Calculated properties

compound, symmetry, system, theory, remark, result
Fe₉ReGe₈ (iron rhenium germanide), No. 8, middle impurity pair, PBEsol, -, density of states within about 0.4 eV of the Fermi energy 0.831 states/eV per atom; near-EF spin polarization -43.48 %; net μ_spin per cell 21.74 Bohr magnetons; maximum atom-resolved spin moment 1.537 Bohr magnetons; binding energy Eb of the defect pair (negative for attraction) -0.380 eV
Ir-Pb compound IrPb, No. 63, -, PBEsol, -, density of states within about 0.4 eV of the Fermi energy 0.592 states/eV per atom
Ba4AgIn, P4/mmm, "Cu substituting for Ag, 1 in 4", HSE06, -, density of states within about 0.4 eV of the Fermi energy 0.923 states/eV per atom
PtZn3, C2/m, -, HSE06, -, density of states within about 0.4 eV of the Fermi energy 0.240 states/eV per atom
Ti₃AuC (titanium gold carbide), No. 63, "neutral Ti on the Au site, 30-atom simulation cell", HSEsol, -, density of states within about 0.4 eV of the Fermi energy 0.543 states/eV per atom
Au-Cu-Mo compound Au₈Cu₇Mo, No. 69, closely spaced dopants, r²SCAN, -, density of states within about 0.4 eV of the Fermi energy 0.368 states/eV per atom
Mg-In compound Mg₉In₄, No. 87, "Ca substituting for Mg (site 3 of 3), 1 out of 27", r2SCAN+SOC, -, density of states within about 0.4 eV of the Fermi energy 0.372 states/eV per atom
Y-Rh-Cu compound Y₂Rh₃Cu, No. 166, "neutral Cu-site vacancy, 24-atom simulation cell", HSE06, -, density of states within about 0.4 eV of the Fermi energy 0.586 states/eV per atom
W₃Cr₂N₅ (tungsten chromium nitride), No. 187, -, BEEF-vdW, -, density of states within about 0.4 eV of the Fermi energy 0.746 states/eV per atom
TiW₄Si₁₀ (titanium tungsten silicide), No. 139, -, HSE06, -, density of states within about 0.4 eV of the Fermi energy 0.148 states/eV per atom
Pd-Sn compound Pd₇Sn, No. 225, -, revTPSS, -, density of states within about 0.4 eV of the Fermi energy 1.130 states/eV per atom
Mo₃NbS₇Se, No. 8, "neutral Mo-site vacancy (next to 6 S), 24-atom simulation cell", LDA, "doubtful: the cell, or its vacuum, may be too small for this result", density of states within about 0.4 eV of the Fermi energy 0.189 states/eV per atom
Mg-La-Y compound MgLa₂Y, No. 12, "neutral Mg on the Y site, 32-atom simulation cell", LDA, -, density of states within about 0.4 eV of the Fermi energy 1.196 states/eV per atom
Sr₆Mg₂N (strontium magnesium nitride), No. 225, "neutral Sr-site vacancy, 36-atom simulation cell", HSEsol, -, density of states within about 0.4 eV of the Fermi energy 0.774 states/eV per atom
BaRuCoO5, C2/c, -, WC, doubtful, density of states within about 0.4 eV of the Fermi energy 0.552 states/eV per atom; near-EF spin polarization -21.24 %; maximum atom-resolved spin moment 2.349 Bohr magnetons
Cr, No. 223, -, r2SCAN-L, -, density of states within about 0.4 eV of the Fermi energy 0.820 states/eV per atom